First-principles data

compound & space group & system & theory & result \\
\hline
LiLaSe₂ & P2₁/c, #14 & - & DFT (r2SCAN) & density ρ 5.14 g/cc; energy relative to competing phases 1 meV atom⁻¹; cohesive energy per atom 4.64 eV atom⁻¹ \\
Y2Ru2O7 & Fd-3m & interstitial Al & DFT (r2SCAN) & single-Al insertion potential 0.54 V; partial atomic volume of a single added Al atom 9.8 Å³; change in the cell's net magnetic moment due to a single aluminum interstitial 1 μ_B \\